| formula | symmetry | functional | result |
|---|---|---|---|
| At3Cl2 | P1, #1 | r2SCAN+rVV10 | astatine 6p occupation number per atom 4.7; occupied At 6p band centre relative to the VBM -2.10 eV; chlorine 3p occupation number per atom 5.4; occupied Cl 3p band centre relative to the VBM -3.28 eV |
| Os | P63/mmc | DFT-r2SCAN | osmium 5d occupation number per atom 6.8; normalized first moment of the occupied Os 5d projected density of states about EF -3.95 eV |
| SrPdCuAs2 | P4/nmm | DFT-r2SCAN | palladium 4d occupation number per atom 9.3; normalized first moment of the occupied Pd 4d projected density of states about EF -3.18 eV; copper 3d occupation number per atom 9.7; normalized first moment of the occupied Cu 3d projected density of states about EF -3.50 eV; arsenic 4s occupation number per atom 1.7; normalized first moment of the occupied As 4s projected density of states about EF -11.27 eV |
| C15H5NO9Ru3S | P-1, #2 | r2SCAN+rVV10 | nitrogen 2p occupation number per atom 3.9; occupied N 2p band centre relative to the VBM -3.87 eV; hydrogen 1s occupation number per atom 0.7; occupied H 1s band centre relative to the VBM -5.58 eV; ruthenium 4d occupation number per atom 6.9; occupied Ru 4d band centre relative to the VBM -3.15 eV |